DFT results

Pt₇Ag₅ [P2/m], zinc atom occupying a silver lattice site (next to 5 Ag and 7 Pt), 1 out of 10 by r2SCAN+D3(BJ) → energy of substitution -1.01 eV
ordered Ga₀.₈₇₅Al₀.₁₂₅As [Fmm2], indium atom occupying a gallium lattice site (site 2 of 3), 1 out of 14 by DFT (r2SCAN) → energy of substitution 0.29 eV
Cu₂CrS₄, gold atom occupying a copper lattice site in a sheet, 1 out of 8 by r2SCAN-L (remark: doubtful: it includes the strain energy of another functional's geometry) → energy of substitution 1.17 eV
Ba3Sc2ZrO9 [P-3m1], Y substituting for Sc, 1 in 4 by DFT (r2SCAN) → energy of substitution 0.62 eV
BaCaRh₂Ge₂ [P4mm], antimony atom occupying a germanium lattice site (site 2 of 2), 1 out of 8 by DFT (PBEsol) → energy of substitution 0.14 eV
plumbic oxide [Pnma], silicon atom occupying an oxygen lattice site (4-fold site), 1 out of 16 by DFT (r2SCAN) → energy of substitution -4.26 eV
Ti3SiO8 [P2/m], Pd substituting for Si, 1 in 4 by DFT (r2SCAN) → energy of substitution 6.57 eV
YAgS2 [P2/m], Cd substituting for Ag, 1 in 8 by DFT (r2SCAN) (remark: doubtful: it includes the strain energy of another functional's geometry) → energy of substitution 0.76 eV
Zr₇P₄ [P1̄], sulfur atom occupying a phosphorus lattice site (site 4 of 4), 1 out of 16 by DFT (PBEsol) → energy of substitution -0.13 eV
Heusler MnCo₂Si [Fm3̄m], germanium atom occupying a manganese lattice site, 1 out of 8 by DFT (PBEsol) → energy of substitution 0.55 eV
CsRbCd2Sb2 [P-3m1], Ge substituting for Sb, 1 in 8 by PET-OMat-S (machine-learned potential) → energy of substitution 1.28 eV
GdV₂O₄ [I4₁/amd], tantalum atom occupying a gadolinium lattice site, 1 out of 4 by DFT (PBEsol) (remark: not the ground state) → energy of substitution 4.53 eV